Simulation summary

| compound | symmetry | functional | result |
|---|---|---|---|
| RbCeNiSe₃ | Cmcm | r2SCAN+rVV10 | average Bader charge of Rb 0.81 e; average Bader charge of Ce 1.80 e; average Bader charge of Ni 0.42 e; average Bader charge of Se -1.01 e |
| NiPtGa | P6₃/mmc | r2SCAN | average Bader charge of Ni -0.01 e; average Bader charge of Pt -0.69 e; average Bader charge of Ga 0.69 e |